Calculated properties

amorphous 5:1:6 indium-gallium-zinc oxide, O atom (bonded to 2 In, 1 Ga and 1 Zn; 3.23 Å from the defect) at an O vacancy (charge +2; the missing O was bonded to 2 In and 2 Zn; nearest metals Zn at 1.9 Å, In at 2.2 Å, In at 2.3 Å, Zn at 2.6 Å and Ga at 3.2 Å) by DFT-r2SCAN (remark: not checked against measurements; a learned potential made the glass; without the cell's charged background, about 0.2 eV higher per unit of positive charge; with the core hole its sign may differ) → O 1s XPS binding energy shift (initial-state approximation) referenced to the mean of all O sites in the defect-free film 0.88 eV, O 1s binding energy shift without final-state effects, relative to the same atom in the absence of the defect -0.13 eV